Calculated properties

| Crystal | Case | Theory | Remark | Result |
|---|---|---|---|---|
| hydroxylated rutile SnO2(110), with 4.7 terminal OH and 4.7 bridging OH per nm² | reaction O-H* + MoCl5 → O-MoCl4* + HCl at a full inhibitor layer of (dimethylamino)trimethylsilane (bound by SiMe3(NMe2) + H* → SiC3H9* + C2H7N; 2.3 per nm²), 1.29 nm² cell | optB88-vdW//r2SCAN+rVV10 | not checked against measurements; a higher saddle may lie on the way; from a constrained structure, not a true saddle; sensitive to the slab's thickness | ΔE<sub>TS</sub> (vs. separated reactants) 1.62 eV; activation energy E<sub>a</sub> referenced to the adsorbed state 2.12 eV; change in transition-state energy due to the inhibitor (inhibited − uninhibited, most favorable site on each) 2.77 eV |
| alpha-cristobalite SiO<sub>2</sub>(101) with a surface Cl concentration of 4.9 atoms nm⁻² | reaction MoCl5 → MoCl4(Cl)* + Cl* (in which the surface's Si-Cl bond parts, with what it took from the surface in brackets), 1.63 nm² cell | HSE06-D3(BJ)//r2SCAN+rVV10 with a ωB97M-V cluster correction | not checked against measurements | energy of the adsorbed products relative to the separated reactants -0.52 eV |
| amorphous HfO2 with 6.7 OH per nm² | reaction O-[C4H12NSi]* + MoO2Cl2 → O-MoOCl2(O[C4H12NSi])* at a full inhibitor layer of bis(dimethylamino)dimethylsilane (bound by SiMe2(NMe2)2 + H* → SiC4H12N* + C2H7N; 1.7 per nm²), 1.19 nm² cell | HSE06-D3(BJ)//r2SCAN+rVV10 | not checked against measurements; one patch of a glass that a learned potential made | energy of the adsorbed products relative to the separated reactants -1.20 eV |
| bare CoSi2(111), ending in a Si-Co-Si trilayer | reaction MoCl5 → MoCl4* + Cl* at a full inhibitor layer of (dimethylamino)trimethylsilane (bound by SiMe3(NMe2) → SiC5H14N* + H*; 2.7 per nm²), less one molecule per cell,, 1.10 nm² cell | r2SCAN+rVV10 | not checked against measurements; from a constrained structure, not a true saddle | ΔE<sub>TS</sub> (vs. separated reactants) -2.85 eV; change in transition-state energy due to the inhibitor (inhibited − uninhibited, most favorable site on each) 0.40 eV |
| clean Ru(0001) surface | reaction Ru(acac)2(CO)2 → Ru(acac)2(CO)* + CO* (Ru(acac)2(CO)2 = bis(acetylacetonato)dicarbonylruthenium) at a full inhibitor layer of acetic acid (bound by AcOH → C2H3O2* + ½ H2; 7.6 per nm²), less one molecule per cell,, 1.57 nm² cell, gas at 10 Pa | transition-state theory on optB88-vdW//r2SCAN+rVV10 | not checked against measurements; a higher saddle may lie on the way; from a constrained structure, not a true saddle; the inhibitors move aside, over an unknown barrier; the product can fall back, so it assumes a further step that takes 1 s; the top may be a constrained point on the way into the layer; with estimated vibrations | log10 of the net rate per site in s⁻¹ at 150 °C, ignoring competing reactions -23.3; log10 of the net rate per site in s⁻¹ at 250 °C, ignoring competing reactions -21.8; log10 of the net rate per site in s⁻¹ at 350 °C, ignoring competing reactions -20.8 |
| clean Mo(110) surface | reaction C3H10NSi* → CH3* + C2H7NSi* at a full inhibitor layer of hexamethyldisilazane (bound by SiMe3(NHSiMe3) → SiC3H10N* + SiC3H9*; 1.3 per nm²), 1.54 nm² cell | transition-state theory on r2SCAN+rVV10 | this method missed its lab check on layers' densities and losses; the products may lie far above their lowest places; with estimated vibrations | log10(k_−1/s⁻¹) for the reverse step at 250 °C -0.7 |
| disordered RuO<sub>2</sub> on Ru(0001) with an OH density of 3.8 nm⁻² (ruthenium native-oxide model) | bis(cyclopentadienyl)ruthenium adsorbed, 1.57 nm² cell | optB88-vdW//r2SCAN+rVV10 | not checked against measurements; its electronic state is in doubt; one patch of a glass that a learned potential made | energy of molecular adsorption, with negative values meaning bound -1.12 eV |
| wurtzite CoO(0001) with 5.7 bridging OH per nm² (a model of native cobalt oxide) | reaction HfCl4 → HfCl3* + Cl* at a full inhibitor layer of (dimethylamino)trimethylsilane (bound by SiMe3(NMe2) + H* → SiC3H9* + C2H7N; 2.8 per nm²), 1.40 nm² cell | r2SCAN+rVV10 | - | reacting Hf···O separation at the transition state 3.20 angstrom; reacting Cl···Co separation at the transition state 2.79 angstrom; reacting Hf···Cl separation at the transition state 2.42 angstrom; reacting O···Co separation at the transition state 2.08 angstrom |
| bare Ru(0001) versus amorphous Al2O3 with 7.2 OH per nm² | initial uptake of bis(acetylacetonato)dicarbonylruthenium with no inhibitor, precursor at 10 Pa | transition-state theory on r2SCAN+rVV10 (no better than guessing on published processes) | this method missed its lab check on sticking probabilities; first steps on ideal surfaces, not a film's selectivity; one patch of a glass that a learned potential made; the slab has a lower form; this approach missed its lab check on selectivity; uptake on Ru(0001) may be too high | base-10 logarithm of the uptake rate on Ru(0001) relative to Al<sub>2</sub>O<sub>3</sub> at 150 °C 13.0; base-10 logarithm of the uptake rate on Ru(0001) relative to Al<sub>2</sub>O<sub>3</sub> at 250 °C 11.0; base-10 logarithm of the uptake rate on Ru(0001) relative to Al<sub>2</sub>O<sub>3</sub> at 350 °C 9.8 |
| clean W(110) surface | TaCl5 adsorbed on a full inhibitor layer of butanethiol (bound by BuSH → C4H9S* + ½ H2; 6.1 per nm²), 1.48 nm² cell | transition-state theory on optB88-vdW//r2SCAN+rVV10 | not checked against measurements; with estimated vibrations | Arrhenius E<sub>des</sub> for intact molecular desorption at 400 °C 0.65 eV; log10(k<sub>des</sub>/s⁻¹) for molecular desorption at 250 °C 10.4; log10(k<sub>des</sub>/s⁻¹) for molecular desorption at 400 °C 11.8; log10(k<sub>des</sub>/s⁻¹) for molecular desorption at 550 °C 12.7 |
| bare TiN(100) | tris(methylcyclopentadienyl)yttrium adsorbed on a full inhibitor layer of aniline (bound by aniline → C6H6N* + ½ H2; 4.5 per nm²), less one molecule per cell,, 1.78 nm² cell | optB88-vdW//r2SCAN+rVV10 | not checked against measurements | energy of molecular adsorption, with negative values meaning bound -1.03 eV |
| bare Rh(111) | bis(ethylcyclopentadienyl)ruthenium adsorbed on a full inhibitor layer of butanethiol (bound by BuSH → C4H9S* + ½ H2; 7.0 per nm²), less one molecule per cell,, 0.99 nm² cell, gas at 10 Pa | transition-state theory on optB88-vdW//r2SCAN+rVV10 | not checked against measurements; its electronic state is in doubt; r2SCAN+rVV10's magnetism here may be an artefact; the reference layer relaxed to a lower form; with estimated vibrations | base-10 logarithm of the equilibrium fractional coverage of the intact adsorbate at 250 °C, without reactions -6.3 |
| clean Cu(111) surface | reaction [C6H5FN]* + HfCl4 → Cl* + [C6H5FN]HfCl3 at a full inhibitor layer of FC6H4NH2 (bound by FC6H4NH2 → C6H5NF* + ½ H2; 5.4 per nm²), less one molecule per cell,, 1.48 nm² cell, gas at 10 Pa | transition-state theory on r2SCAN+rVV10 | not checked against measurements; a lower path may exist; from a constrained structure, not a true saddle; the separated products may be too high; the top may be a constrained point on the way into the layer; with estimated vibrations | log10 of the net rate per site in s⁻¹ at 150 °C, ignoring competing reactions -8.9; log10 of the net rate per site in s⁻¹ at 250 °C, ignoring competing reactions -7.2; log10 of the net rate per site in s⁻¹ at 350 °C, ignoring competing reactions -5.9 |
| GaN(0001) fully covered by OH and H<sub>2</sub>O in a 3:1 ratio, one per top Ga site | reaction O-H* + HfCl4 → O-HfCl3* + HCl, 1.05 nm² cell | HSE06-D3(BJ)//r2SCAN+rVV10 | not checked against measurements; other bonds change too; the polar slab has an unscreened field; the slab has a lower form | energy of the adsorbed products relative to the separated reactants -2.23 eV; energy of the separated products relative to the separated reactants -1.88 eV; desorption energy of the gaseous by-product 0.35 eV |
| bare W<sub>2</sub>N(001) (tetragonal, β-Mo<sub>2</sub>N-type) | reaction MoCl5 → MoCl3* + Cl* + Cl* (in which further bonds part too), 1.46 nm² cell | r2SCAN+rVV10 | this method missed its lab check on barriers; the slab has a lower form | activation energy E<sub>a</sub> referenced to the adsorbed state 0.39 eV; ΔE<sub>TS</sub> (vs. separated reactants) -7.82 eV |
| amorphous Al2O3 with 7.2 OH per nm² | reaction O-H* + MoO2Cl2 → O-MoO2Cl* + HCl at a full inhibitor layer of pinacolborane (bound by HBpin + H* → BC6H12O2* + H2; 2.7 per nm²), less one molecule per cell,, 1.11 nm² cell | rev-vdW-DF2//r2SCAN+rVV10 | not checked against measurements; one patch of a glass that a learned potential made; other bonds change too; the slab has a lower form | energy of the adsorbed products relative to the separated reactants -1.35 eV; energy of the separated products relative to the separated reactants -0.62 eV |
| bare NiSi(010), in the setting Pnma, whose b is the shortest axis versus amorphous SiO2 with 4.1 OH per nm² | initial uptake of Mo(CO)6 with no inhibitor, precursor at 10 Pa | transition-state theory on rev-vdW-DF2//r2SCAN+rVV10 (no better than guessing on published processes) | this method missed its lab check on sticking probabilities; first steps on ideal surfaces, not a film's selectivity; one patch of a glass that a learned potential made; the slab has a lower form; this approach missed its lab check on selectivity | log₁₀ of the uptake-rate ratio of NiSi(010) to SiO<sub>2</sub> at 150 °C 7.3; log₁₀ of the uptake-rate ratio of NiSi(010) to SiO<sub>2</sub> at 250 °C 5.9; log₁₀ of the uptake-rate ratio of NiSi(010) to SiO<sub>2</sub> at 350 °C 4.8 |
| dimerized (100) face of Si<sub>0.5</sub>Ge<sub>0.5</sub> (2×1 reconstruction, every dimer atom singly H-terminated) | reaction Ge-H* + Si3H8 → Ge-SiH2(SiH3)* + SiH4, 1.22 nm² cell, gas at 10 Pa | transition-state theory on r2SCAN+rVV10 | this method missed its lab check on sticking probabilities; one random arrangement of the alloy; with estimated vibrations | log10(ν / s⁻¹) of the reaction out of the adsorbed state at 250 °C 12.5; log10 of the surface reaction rate constant relative to the adsorbed state, k in s⁻¹, T = 250 °C -7.0 |
| non-crystalline Si<sub>3</sub>N<sub>4</sub> with 4.3 surface NH<sub>2</sub> and 4.3 surface NH per square nanometer | bis(1-dimethylamino-2-propoxo)nickel adsorbed, 2.33 nm² cell | rev-vdW-DF2//r2SCAN+rVV10 | not checked against measurements; a lower, reacted state exists; one patch of a glass that a learned potential made; the slab has a lower form | energy of molecular adsorption, with negative values meaning bound -1.05 eV |
| amorphous WO3 with 4.1 OH per nm² (a model of tungsten's native oxide), carrying the product of O-H* + Ru(cymene)(chd) → O-Ru(chd)(cymene·H)* | reaction Ru(chd)(cymene·H)* + H2 → RuH(chd)* + cymene·H2 (with further changes of bonds), 1.46 nm² cell, gas at 10 Pa | transition-state theory on rev-vdW-DF2//r2SCAN+rVV10 | not checked against measurements; a lower path may exist; one patch of a glass that a learned potential made | Arrhenius activation energy E<sub>a</sub> with the adsorbed state as initial state, T = 250 °C 1.06 eV; log10 of the surface reaction rate constant relative to the adsorbed state, k in s⁻¹, T = 250 °C 1.1; log10 of the reaction probability at 250 °C -11.2 |
| a-TiO<sub>2</sub> with chemisorbed Mo(NMe2)3 (OH: 4.1 nm⁻², bound through O, formed from Mo(NMe2)4 + O-H* with HNMe2 released) | H2 adsorbed, 1.46 nm² cell, gas at 10 Pa | transition-state theory on r2SCAN+rVV10 | not checked against measurements; one patch of a glass that a learned potential made; the precursor's own reaction is doubtful | base-10 logarithm of the equilibrium fractional coverage of the intact adsorbate at 250 °C, without reactions -7.6 |
| clean Ta(110) surface | reaction SiMe3(NMe2) → C5H14NSi* + H* (by C-H scission; SiMe3(NMe2) = (dimethylamino)trimethylsilane), 1.23 nm² cell | RPBE//r2SCAN+rVV10 | r2SCAN+rVV10 missed its lab check on barriers | activation energy E<sub>a</sub> referenced to the adsorbed state 0.63 eV; ΔE<sub>TS</sub> (vs. separated reactants) 1.01 eV |
| OH-terminated hexagonal La<sub>2</sub>O<sub>3</sub>(0001) at a coverage of 10.0 OH nm⁻² | reaction [C4H9S]* + Hf(NMe2)4 → NMe2* + [C4H9S]Hf(NMe2)3 (Hf(NMe2)4 = tetrakis(dimethylamido)hafnium) at a full inhibitor layer of butanethiol (bound by BuSH + OH* → C4H9S* + H2O; 5.8 per nm²), less one molecule per cell,, 1.20 nm² cell, gas at 10 Pa | transition-state theory on r2SCAN+rVV10 | not checked against measurements; from a constrained structure, not a true saddle; other bonds change too; the final products' energy is unknown; the slab has a lower form; the surface has many forms, and lower ones may exist; with estimated vibrations | log10 of the net rate per site in s⁻¹ at 150 °C, ignoring competing reactions -48.6; log10 of the net rate per site in s⁻¹ at 250 °C, ignoring competing reactions -40.9; log10 of the net rate per site in s⁻¹ at 350 °C, ignoring competing reactions -35.6 |
| amorphous MoO3 with 4.1 OH per nm² (a model of molybdenum's native oxide), carrying the product of O-H* + Ru(tmm)(CO)3 → O-Ru(CO)3(tmm·H)* | reaction Ru(CO)3(tmm·H)* + H2 → RuH(CO)3(tmm·H)* + H* (with that H on an atom that held the fragment), 1.46 nm² cell, gas at 10 Pa | transition-state theory on HSE06-D3(BJ)//r2SCAN+rVV10 | not checked against measurements; a lower path may exist; its electronic state is in doubt; one patch of a glass that a learned potential made; the path was followed in a higher electronic state; with estimated vibrations | log10 of the surface reaction rate constant relative to the adsorbed state, k in s⁻¹, T = 250 °C -7.0 |